Computed values

thermal ALD of TiSi2 on Si-terminated C49-TiSi2(021) (axes a < c < b) from Ti(N(CH3)2)4, then SiH3CH3 (doses: 10 Pa for 2 s then 100 Pa for 10 s, with 5 s purges) was studied in a mean-field microkinetic model on rev-vdW-DF2 (worse than guessing on published processes) (remark: this model missed its lab check; the model has no sink for the precursor's carbon, so any that stays limits growth; saturation is unsure, as dense layers rebuild the surface; no growth of TiSi2, with solid C favoured; that may be false, as this functional puts deposition too far uphill), where its net GPC (Si, 200 °C) equals 0.00 atoms/nm², its net GPC (Ti, 200 °C) equals 0.00 atoms/nm², its net GPC (Si, 300 °C) equals 0.00 atoms/nm², its net GPC (Ti, 300 °C) equals 0.00 atoms/nm², its net GPC (Si, 400 °C) equals 0.00 atoms/nm² and its net GPC (Ti, 400 °C) equals 0.00 atoms/nm².
thermal ALD of Ti5Si3 on Si/Ti-terminated Ti5Si3(0001) from Ti(N(CH3)2)2Cl2, then SiH3Cl (doses: 10 Pa for 2 s then 100 Pa for 10 s, with 5 s purges) was studied in a mean-field microkinetic model on optB88-vdW//rev-vdW-DF2 (worse than guessing on published processes) (remark: this model missed its lab check; growth from the precursor alone may be false; the model has no sink for the precursor's carbon, so any that stays limits growth; no growth of Ti5Si3, with solid SiC favoured; that may be false, as this functional puts deposition too far uphill; not yet steady), where its net GPC (Si, 300 °C) equals 0.014 atoms/nm² and its net GPC (Ti, 300 °C) equals 0.0068 atoms/nm².
Within a mean-field microkinetic model on RPBE//rev-vdW-DF2 (worse than guessing on published processes), thermal ALD of ZrSi2 on Si-terminated ZrSi2(021) (axes c < a < b) from Zr(CH3O)(MeCp)2(CH3), then SiH3N(CH3)2 (doses: 10 Pa for 2 s then 100 Pa for 10 s, with 5 s purges) (remark: this model missed its lab check; the model has no sink for the precursor's carbon, so any that stays limits growth; no growth of ZrSi2, with solid SiC favoured; that may be false, as this functional puts deposition too far uphill) is found to have a net GPC (Si, 300 °C) of 0.00 atoms/nm², a net GPC (Zr, 300 °C) of 0.00 atoms/nm², a net GPC (Si, 400 °C) of 0.00 atoms/nm² and a net GPC (Zr, 400 °C) of 0.00 atoms/nm².